Compound	System	Theory	Remark	Result
the reaction CH2CC* → CHCC* + H* on Si-terminated NbSi2(10-12)	-	r²SCAN+rVV10//rev-vdW-DF2	the same calculation in rev-vdW-DF2 missed its lab check	forward activation barrier from the adsorbed reactant 0.93 eV
first intermediate in the wet etching of silicon nitride by OH⁻(aq), modeled as Si-N bond breaking in the SiF3-N(SiH3)2 cluster	3 further explicit waters, etchant at 1 mol/L, associative path; at this point: adduct	B3LYP-D4/C-PCM	-	interatomic distance r(Si-N) for the bond to the departing group 1.752 Å; new Si–O bond length 1.671 Å; angle of the new bond relative to the bond to the leaving group 123 degrees
reaction Ta((CH3)3CN)(N(CH3)2)(NH3)* → Ta((CH3)3CN)(HN(CH3)2)(NH2)* on N-terminated ε-TaN(10-11)	-	rev-vdW-DF2	this method missed its lab check	forward activation barrier from the adsorbed reactant 1.48 eV
the reaction Mo(NH)Br* → Mo(NH)* + Br* on Mo/N-terminated β-Mo2N(001)	-	rev-vdW-DF2	this method missed its lab check; the saddle has no imaginary mode on a rigid slab; the program warned about an electronic state	forward activation barrier from the adsorbed reactant 0.74 eV
adsorbed PCl3 on bare Co(0001)	coverage 1.19 per nm², intact	rev-vdW-DF2	the same calculation in r2SCAN+rVV10 missed its lab check; at best metastable, as a reacted form is lower in r2SCAN+rVV10	adsorption energy (negative if bound) -1.64 eV
WBr5* + Al* → WBr4* + AlBr* on W(110)	-	optB88-vdW//rev-vdW-DF2	this method puts whole depositions too far uphill	ΔE_r (each adsorbed species calculated separately) -0.83 eV
gas-phase dissociation BMe(AsH3) → BMe + AsH3	-	B2GP-PLYP-D3(BJ)//ωB97X-D3(BJ)	not checked against measurements; a ground state's spin is unsure	bond strength (BDE, 0 K) 0.07 eV
Ru(10-15) with adsorbed CH3C(CH)C(CH2)CH3	-	optB88-vdW//rev-vdW-DF2	the same calculation in rev-vdW-DF2 missed its lab check	E_form using CH4 gas and H2 gas as references 3.61 eV